Calculations on AlBiO3 [Pmc21, no. 26] with DFT-r2SCAN yield a Bi 6s PDOS per atom integrated over occupied states of 1.7, a centroid of the occupied Bi 6s PDOS (E_VBM = 0) of -8.24 eV, a Bi 6p PDOS per atom integrated over occupied states of 1.3, a centroid of the occupied Bi 6p PDOS (E_VBM = 0) of -3.60 eV, an Al 3p PDOS per atom integrated over occupied states of 0.7 and a centroid of the occupied Al 3p PDOS (E_VBM = 0) of -4.39 eV.
Calculations on B2GeRu5Zr2 [P4/mbm, no. 127] with DFT-r2SCAN yield an imaginary part of the interband dielectric function at 3 eV of 21 and an imaginary part of the interband dielectric function at 5 eV of 14.
With DFT-r2SCAN, we obtain for Sb2VZr6 [P-62m, no. 189] a minimum Zr–V interatomic distance of 2.68 Å and a minimum Zr–Sb interatomic distance of 3.00 Å.
With r²SCAN+rVV10, we obtain for Ca3LaSe4 [I4/mmm, no. 139] a main component Vzz of the EFG tensor at La of 2.08 ×10²¹ V/m², an asymmetry parameter η of the La EFG tensor of 0.00, a size of the La NMR quadrupolar coupling CQ of 10.4 MHz and a highest ν_NQR(La) of 2.22 MHz.
Calculations on NaNb2O8W [P-1, no. 2] with r²SCAN+U shifted to the HSE06 gap yield a long-wavelength refractive index of 2.57, a high-frequency relative permittivity of 6.62, a n at 589 nm of 2.29, a Δn(λ → ∞) of 0.646, a birefringence Δn at 589 nm of 0.524 and a photon energy hν at the 1 per micron onset of direct absorption of 1.26 eV.
With DFT-r2SCAN, we obtain for Na2O9Si2Ti2 [Pbcn, no. 60] a formation enthalpy of -3.0 eV atom⁻¹.
With DFT-r2SCAN, we obtain for Ag5Au4Sb [P-1] (remark: metallic, and in good metals electrons carry most of the heat) a K/μ of 5.14, a longitudinal elastic wave velocity (vl) of 3.27 km s⁻¹, a S-wave velocity VS of 1.28 km s⁻¹, an average elastic wave velocity vm of 1.46 km s⁻¹, a θD of 165 K and a lower limit of lattice thermal conductivity of 0.47 W/(m K).
With r²SCAN+rVV10, we obtain for C8H12N2O5 [P-1, no. 2] a C 2p PDOS per atom integrated over occupied states of 2.5, a centroid of the occupied C 2p PDOS (E_VBM = 0) of -5.37 eV, a H 1s PDOS per atom integrated over occupied states of 0.7, a centroid of the occupied H 1s PDOS (E_VBM = 0) of -5.42 eV, an O 2p PDOS per atom integrated over occupied states of 4.5 and a centroid of the occupied O 2p PDOS (E_VBM = 0) of -3.51 eV.